[HSE06] Si adatom on free-standing monolayer 2H-MoSe₂: highest stable charge = 2 e, lowest stable charge = 0.00 e
[DD-RSH-CAM] ordered Ge₀.₂₅Si₀.₇₅ [P-4m2, tetragonal], tellurium replacing germanium (TeGe), chemically ordered alloy (remark: a further charge may be stable; this method missed its lab check): highest stable charge = 2 e, lowest stable charge = 0.00 e
[dielectric-dependent range-separated hybrid r2SCAN] Ga substitutional at the Se site of freestanding single-layer GaSe: highest stable charge = 1 e, lowest stable charge = -1 e
[DD-RSH-CAM] α-quartz GeO₂ [P3₁21, trigonal], boron replacing germanium (BGe) (remark: the carriers may be the host's own; a charge may not be stable; this method missed its lab check): highest stable charge = 1 e
[HSE06] ordered In₀.₇₅Al₀.₂₅As [P-43m, cubic], titanium replacing aluminum (TiAl), chemically ordered alloy (remark: this method missed its lab check): highest stable charge = 1 e, lowest stable charge = 0.00 e
[r2SCAN with HSE06 band edges] tausonite (TiSrO₃), lithium replacing strontium (LiSr) (remark: this method missed its lab check): highest stable charge = 1 e, lowest stable charge = -1 e
[HSE06] monoclinic ZrO2 [P21/c], interstitial N (remark: a lower state may be missing; a further charge may be stable; this method missed its lab check): highest stable charge = 3 e
[HSE06] 4H-SiC, rhodium replacing silicon (RhSi), lattice site of multiplicity 2 and Wyckoff letter b, bonded to 4 C, bond lengths averaging 1.89 Å: highest stable charge = 1 e, lowest stable charge = -2 e
[DD-RSH-CAM] ordered Hf₀.₅Zr₀.₅O₂ [Cmmm, orthorhombic], antimony replacing zirconium (SbZr) (remark: this method missed its lab check): highest stable charge = 1 e, lowest stable charge = -1 e
[HSE06] bixbyite In2O3 [Ia-3], interstitial Al (remark: a further charge may be stable; a lower state may be missing; this method missed its lab check): highest stable charge = 3 e, lowest stable charge = 0.00 e
[r2SCAN with HSE06 band edges] hexagonal InN, cobalt replacing indium (CoIn) (remark: a charge may not be stable; a further charge may be stable; this method missed its lab check): highest stable charge = 2 e
[HSE06] wurtzite AlN [P6₃mc, hexagonal], cadmium replacing aluminum (CdAl) (remark: not checked against measurements): highest stable charge = 1 e, lowest stable charge = -1 e
[r2SCAN with HSE06 band edges] YAG (Y3Al5O12) [Ia-3d], Mg on Al's site, on the 16a site with 6 O neighbours at a mean 1.92 Å (remark: this method missed its lab check): highest stable charge = 1 e, lowest stable charge = -1 e
[DD-RSH-CAM] alpha-GaN, iridium replacing gallium (IrGa): highest stable charge = 2 e, lowest stable charge = -1 e
[r2SCAN with HSE06 band edges] zinc-blende GeSi [F-43m], Mg on Ge's site (remark: a charge may not be stable): highest stable charge = 0.00 e
[HSE06] single Ti adatom on 4% biaxially tensile-strained freestanding monolayer 2H-MoS₂ (remark: a charge is only barely stable): highest stable charge = 2 e, lowest stable charge = 0.00 e
[r2SCAN+rVV10 with HSE06 band edges] zincblende InP, hafnium replacing indium (HfIn) (remark: this method missed its lab check): highest stable charge = 1 e, lowest stable charge = 0.00 e
[r2SCAN with HSE06 band edges] Al₇BN₈ [Cm, monoclinic], carbon replacing aluminum (CAl), ordered-alloy cell, site 4b, N coordination number 4, mean interatomic distance to these N atoms 1.90 Å (remark: this method missed its lab check): highest stable charge = 1 e, lowest stable charge = -1 e
[DD-RSH-CAM] rutile (TiO₂), magnesium replacing titanium (MgTi) (remark: a further charge may be stable): highest stable charge = 0.00 e, lowest stable charge = -2 e
[HSE06] beta-Si₃N₄ [P6₃/m, hexagonal], titanium interstitial (Tiᵢ) (remark: a lower state may be missing; this method missed its lab check): highest stable charge = 2 e
[r2SCAN with HSE06 band edges] B₄C [Cm, monoclinic], molybdenum interstitial (Moᵢ) (remark: a lower state may be missing): highest stable charge = 2 e, lowest stable charge = -2 e
[HSE06] hexagonal La2O3 [P-3m1], Er on La's site (remark: the carriers may be the host's own; a charge may not be stable; a further charge may be stable): highest stable charge = 2 e
[DD-RSH-CAM] cubic InAs [F-43m, cubic], carbon replacing indium (CIn) (remark: a further charge may be stable; this method missed its lab check): highest stable charge = 1 e, lowest stable charge = 0.00 e
[DD-RSH-CAM] cubic BAs [F-43m], interstitial Ti (remark: a lower state may be missing; a charge may not be stable; this method missed its lab check): highest stable charge = 2 e
[r2SCAN with HSE06 band edges] c-BN, tantalum replacing boron (TaB): highest stable charge = 2 e, lowest stable charge = 0.00 e
[HSE06] B4 ZnO, lithium replacing zinc (LiZn) (remark: a lower state may be missing; a further charge may be stable; not checked against measurements): highest stable charge = 0.00 e, lowest stable charge = -1 e
[DD-RSH-CAM] ordered Ga₀.₁₂₅Al₀.₈₇₅N [Cm, monoclinic], zinc interstitial (Znᵢ), chemically ordered alloy (remark: a lower state may be missing; this method missed its lab check): highest stable charge = 2 e
[r2SCAN+rVV10 with HSE06 band edges] 2H-MoTe₂, bismuth replacing tellurium (BiTe) (remark: this method missed its lab check): highest stable charge = 0.00 e, lowest stable charge = -1 e
[HSE06] rhombohedral perovskite AlLaO₃, platinum interstitial (Ptᵢ) (remark: a lower state may be missing; a further charge may be stable; this method missed its lab check): highest stable charge = 2 e, lowest stable charge = 0.00 e
[r2SCAN with HSE06 band edges] ordered In₀.₁₂₅Al₀.₈₇₅N [Cm, monoclinic], chlorine interstitial (Clᵢ), chemically ordered alloy (remark: a lower state may be missing): highest stable charge = 1 e, lowest stable charge = -1 e
[r2SCAN with HSE06 band edges] wurtzite BeO, phosphorus replacing oxygen (PO) (remark: a further charge may be stable; this method missed its lab check): highest stable charge = 5 e, lowest stable charge = -1 e
[r2SCAN with HSE06 band edges] ZnInGaO4 [R3m], F on O's site, on the 3a site with 1 Ga + 3 Zn neighbours at a mean 1.98 Å (remark: a further charge may be stable; this method missed its lab check): highest stable charge = 1 e, lowest stable charge = 0.00 e